Simulation summary

Compound; Symmetry; Case; Method; Remark; Result
vacant O site near the boundary between non-crystalline HfO2 and non-crystalline InGaZnO4; -; 2.0 Å into the amorphous InGaZnO4 from interface 2, at a site bonded to 2 Ga + 1 In + 1 Zn, Fermi level at the VBM of amorphous InGaZnO4, against O2 molecules; DFT-r2SCAN; "one site in one model; not checked against measurements"; formation energy, charge state 0 4.32 eV
parallel bilayer of SnS2 on H-MoTe2 in AbA BcA stacking; -; sites lettered from the bottom, anions in capitals, strained to a common lattice; optB86b-vdW; not checked against measurements; "electrostatic potential offset between vacuum plateaus (top minus bottom) -299.4 mV; frequency of the shearing vibration between rigid layers 20.1 cm⁻¹; wavenumber of the rigid-layer breathing mode 30.7 cm⁻¹"
otherwise H-covered Si0.75Ge0.25(001)-2×1, strained to the lattice of Si (−1.0%); -; "reaction SiHCl3(g) → SiHCl2* + Cl* (dissociative adsorption; SiHCl2 goes to the Ge atom and Cl to the Si atom) at the two atoms of one dimer (bare Si and bare Ge), 2.36 nm² cell"; r2SCAN+rVV10; "this method missed its lab check on barriers; one random arrangement of the alloy"; "surface reaction barrier from the adsorbed reactant, E_act 0.24 eV; ΔETS with reactants at infinite separation as reference -0.14 eV; ΔE‡_rev 2.02 eV; overall activation energy, largest rise from any state to a later one 0.24 eV"
bare Cu(111); -; N atom (bonded to 2 H and N, and to Cu of the surface) of intact adsorbed Me2NNH2, coverage 1.14 per nm²; r2SCAN+rVV10; -; "N-H bond distance 1.02 Å; r(N-N) 1.46 Å; d(N–Cu_surf) 2.13 Å; Δz above the uppermost heavy atom of the adsorbate-free surface 2.1 Å"
adsorbate-free β-Ga2O3(010); -; "surface Ga atom (bonded to 3 O, and to Cl of the adsorbate; 0.1 Å above the adsorbate-free surface's top heavy atom; one of 2 alike) beside the adsorbed product of the step HfCl4 → HfCl3* + Cl*, coverage 0.73 per nm²"; r2SCAN ΔSCF on r2SCAN+rVV10 geometries; "its lab check passed, but had no case like this; the surface is metastable, as it has a lower form; the product may have lower forms"; "binding energy offset of the gallium 2p3/2 photoemission peak from the substrate's own peak 0.17 eV; Ga 2p3/2 CLS in the initial-state approximation, relative to the substrate peak 0.26 eV; ΔBE_final(Ga 2p3/2) vs. substrate peak -0.09 eV"
neutral B atom interacting with a neutral K atom in vacuum; -; lowest electronic state found, relative to the separate atoms; scalar-relativistic LDA; not checked against measurements; "pair potential V(r) at r = 1.3 Å 7.421 eV; pair potential V(r) at r = 1.4 Å 5.056 eV; pair potential V(r) at r = 1.5 Å 3.422 eV; pair potential V(r) at r = 1.6 Å 2.219 eV; pair potential V(r) at r = 1.8 Å 0.583 eV; pair potential V(r) at r = 2 Å -0.376 eV"
dissociative (e,2e) reaction of gas-phase PdBr leading to Br⁺ and atomic Pd; -; -; B2GP-PLYP-D3(BJ)//ωB97X-D3(BJ); "not checked against measurements; includes a large, rough spin-orbit shift"; thermodynamic threshold energy at 0 K 14.00 eV
Si52N56H16 supercell representing Si-rich amorphous SiN:H with 13 at% H; -; reaction Si-Si + H2O → Si-OH + H-Si of one molecule with one Si-Si bond, at one 2.26 Å bond picked for a low transition state, with the attacked Si bonded to 3 N and 1 Si, and the leaving Si to 3 N and 1 Si at angles of 96°, 109° and 122° to the bond; transition-state theory on r2SCAN+rVV10; "not checked against measurements; the glass is a bond-switching model; the highest of 2 saddles; no tunnelling or back reaction"; log10(A/s⁻¹) at 900 °C (ZPE term included in A) 13.5
amorphous 1:3:2 indium-gallium-zinc oxide; -; O atom (bonded to 1 Ga and 2 Zn at 1.81 to 1.99 Å), defect-free, quenched sample 3; LAK on r2SCAN geometries; "such values missed their lab check; a learned potential made the glass"; ¹⁷O QCC (C_Q) 5.98 MHz
gas-phase reaction Nb(NtBu)(NMe2)3 → Nb(NtBu)(NMe2)2 + NMe2; -; -; PBE0-D3(BJ); not checked against measurements; "bond strength as the dissociation enthalpy at T = 298 K 338.8 kJ/mol; ΔrS(298 K, 1 bar) 213 J/(mol K)"
reaction CH3NC(CH2)NCH3(a) → CH3NC(CH2)NCH2(a) + H(a) on RhSi(011) in the MnP structure with Si termination (axes b < a < c); -; -; harmonic transition-state theory on r2SCAN+rVV10//rev-vdW-DF2; the same calculation in rev-vdW-DF2 missed its lab check on barriers; "log10 k_fwd (s⁻¹) at 200 °C 3.0; log10 k_fwd (s⁻¹) at 300 °C 4.7; log10 k_fwd (s⁻¹) at 400 °C 5.8; log10 kb (s⁻¹ per site, unit coverages) at 300 °C 8.7"
cubic CoSi2 (cobalt silicide); Fm-3m; palladium substitutional on silicon (Pd_Si); RPBE + defect scattering theory; not checked against measurements; residual resistivity per atomic percent in the dilute limit 25.9 μΩ cm per at.%
gaseous BaI2⁺; -; doublet, rearranged, cation of: barium diiodide; ωB97X-D3(BJ); -; "shortest barium–iodine distance 3.049 Å; bond angle ∠(I–Ba–I) 62 degrees"
PrAlO3 in the ilmenite (FeTiO3-type) structure; -; stress-free; HSE06 on r2SCAN+rVV10 geometries; "not checked against measurements; the ilmenite-type cell's phonons weren't tested"; relative energy (perovskite = 0) 1356.6 meV per formula unit
bare (0001) surface of α-Al2O3; -; reaction Al* + WF6(g) → [1 W in Al's place, with 3 F adsorbed]* + AlF3(g) at a top Al atom (originally bonded to 3 O), 1.37 nm² cell; r2SCAN+rVV10; "not checked against measurements; the new atom lies far from the old one's site"; energy change of the conversion reaction -3.79 eV
2-atom molybdenum cluster supported on β-Si3N4(10-10) bearing 4.5 NH2 and 4.5 NH per square nanometre; -; unreacted with the surface; rev-vdW-DF2; "the same calculation in r2SCAN+rVV10 missed its lab check; may include a change of the surface itself; the flat form isn't level"; energy of the heaped or upright form less the flat-lying form -0.14 eV